| Compound | Symmetry | Theory | V/N [A^3/atom] |
|---|---|---|---|
| NbPt₇ | Fm-3m | AM05 | 15 |